Calculated properties

When Ge substituting for Si in HgSiN₂ (space group No. 160) (1-in-7 replacement) is calculated with SCAN (remark: doubtful: it includes the strain energy of another functional's geometry), the substitution energy is 1.8 eV.
When Cl substituting for O (site 2 of 3) in HfTi₃O₈ (space group No. 21) (1-in-24 replacement) is calculated with DFT-LDA, the calculated widest gap near the Fermi level is 2.352 eV and the calculated gap between filled and empty levels is 0.000 eV.
We ran r2SCAN+rVV10 on a neutral Bi-on-Te antisite defect (next to 3 Bi) in a sheet of Bi₄Sb₂Te₉ (30 atoms per supercell, pure elements as reference) (remark: doubtful: it includes the strain energy of another functional's geometry) and found that its formation energy is 1.2 eV.
We ran hybrid DFT (HSE06) on B₂NP (space group No. 156) and found that its calculated smallest direct gap is 1.810 eV.
When Ba2TaSnO6 (space group P4/mmm) is calculated with DFT (PBEsol), the formation energy is -2.7 eV/atom.
When a 2D sheet of Si₃H (space group No. 164) (thickness of 2 layers) is calculated with rev-vdW-DF2, the mean electron effective mass is 0.22 m_e.
When a sheet of BN (space group Fmm2) (5 layers) is calculated with rev-vdW-DF2, the mean distance to the nearest neighbour is 1.449 Å, the height between the outermost atoms is 13.23 Å and the mean spacing of the layers is 3.308 Å.
When the (112̄0) face of WSiC₂ (space group No. 186) (4.7 Å thick film) is calculated with DFT (r2SCAN), the work function is 4.7 eV.